Calculated properties

compound  case  method  net spin on all the Al atoms [electrons]  net spin on all the N atoms [electrons]  net spin on all the Sc atoms [electrons]
Al1 N1  (Sc<sub>Al</sub> + V<sub>N</sub>) complex, net charge 0, electron spin 1/2, roughly Cs local symmetry  PBEsol on HSE06 geometries  0.44  0.22  0.34